{"formula": "lead cadmium selenide (PbCd2Se3)", "sg": "#15", "xc": "r²SCAN", "volume per atom [A^3/atom]": 25.1}
{"formula": "Ir-Pt compound Ir2Pt", "sg": "#164", "xc": "r²SCAN", "volume per atom [A^3/atom]": 14.6}
{"formula": "LiInGeS4", "sg": "#82", "xc": "PBEsol+D3", "remark": "without LO-TO splitting", "ω_max(Γ) [1/cm]": 414}
{"formula": "Cd4Hg2S5Se", "sg": "#156", "xc": "mBJ", "electron effective mass m* [m0]": 0.18}
{"formula": "Ga4NAs2P", "sg": "R3m", "case": "at 2.5 GPa", "xc": "mBEEF", "volume per atom [A^3/atom]": 18.8}
{"formula": "YGeSi", "sg": "#63", "xc": "MACE-MPA-0 (machine-learned potential)", "frequency of the lowest Γ-point optical mode (negative values denote imaginary frequencies) [1/cm]": 59.71}
{"formula": "Sc2InN", "sg": "R-3m", "case": "+2% uniaxial strain along [0001], other dimensions held", "xc": "r²SCAN", "near-Fermi-level density of states (DOS, window half-width ≈ 0.2 eV) [states/eV per atom]": 0.502, "average Fermi velocity [10⁵ m/s]": 4.694, "ΔE vs. the undeformed cell [meV/atom]": 4.210, "σ_uniaxial (tensile > 0) [GPa]": 4.071}
{"formula": "La-Y-Ag-Zn compound LaYAg3Zn", "sg": "#8", "case": "+2% biaxial strain in the (100) plane, other dimensions held", "xc": "r²SCAN", "⟨dNN⟩ [Å]": 2.864, "minimum first-shell distance around Zn [Å]": 2.673, "longest Zn–X distance (X = first-shell neighbor) [Å]": 2.902}